r2SCAN+rVV10 run on UIn2SrCl8 (space group Pmmm) finished: electron effective mass m* = 9.50 m_0
r2SCAN+rVV10 run on Sr4CaTe5 (space group I4/mmm) finished: electron effective mass m* = 0.36 m_0
r2SCAN+rVV10 run on Sn3SrCs4Se9 (space group R3) finished: electron effective mass m* = 0.49 m_0
DFT-r2SCAN run on ZnAg2Ba2O2Se2 (space group Cmce) finished: electron effective mass m* = 0.30 m_0
DFT-r2SCAN run on BaSrB2O5 (space group P21/c) finished: electron effective mass m* = 0.51 m_0
DFT-r2SCAN run on K2Si2O5 (space group Cc) finished: electron effective mass m* = 0.52 m_0
DFT-r2SCAN run on PaLi2SbO6 (space group R-3) finished: electron effective mass m* = 39.00 m_0
DFT-r2SCAN run on Nb2PbO6 (space group R3) finished: electron effective mass m* = 15.00 m_0